Simulation summary

La2RuIr3 (10-10) surface (space group P6_3/mmc, #194), 14.1 Å film by PBEsol → specific surface energy 1.80 J/m2
RbBaHgBi (110) surface (space group F-43m, #216), 11.9 Å film by r2SCAN → specific surface energy 0.31 J/m2
cobalt phosphoselenide (001) surface (space group Pbca, #61), 16.6 Å film by r2SCAN → specific surface energy 0.69 J/m2
trirutile nickel tantalate (001) surface, 13.5 Å film by HSE06 → specific surface energy 2.37 J/m2
wurtzite-derived Mg2SbN3 (110) surface, 15.4 Å film by HISS+SOC (remark: doubtful: it includes the strain energy of another functional's geometry) → specific surface energy 1.92 J/m2
Hf2ZrCoCu2Al3 (space group Amm2), (010) surface, 16.7 Å film by PET-OMat-S (machine-learned potential) → specific surface energy 1.85 J/m2
Nb2VMo (110) surface (space group F-43m, #216), 6.7 Å film by PET-OMat-S (machine-learned potential) → specific surface energy 2.23 J/m2
MoPt4 (100) surface (space group I4/m, #87), 12.4 Å film by r²SCAN+SOC (remark: doubtful: it includes the strain energy of another functional's geometry) → specific surface energy 2.65 J/m2
InSnI3 (space group C2/m), (110) surface, 12.9 Å film by PBEsol → specific surface energy 0.16 J/m2
TiV2Mo (110) surface (space group F-43m, #216), 6.5 Å film by r2SCAN → specific surface energy 2.43 J/m2
CoVO4 (space group C2/m), (100) surface, 16.6 Å film by r2SCAN → specific surface energy 1.12 J/m2
Hf3PTe3 (010) surface (space group P2_1/m, #11), 3.8 Å film by vdW-DF-cx (remark: doubtful: it includes the strain energy of another functional's geometry) → specific surface energy 1.09 J/m2